Calculated properties

With PBEsol, we obtain for SnSi₇C₈ (Pm) (under +1.5% shear between [010] and [100]) a calculated band gap of 1.4 eV.